Formula; Space group; Case; Theory; Energy difference ΔE with respect to the unstrained lattice [meV/atom]; Uniaxial stress (tension positive) [GPa]
Fe3Sn; P63/mmc; +0.5% [1-100] uniaxial strain; PET-OMat-S (machine-learned potential); 0.161; 0.774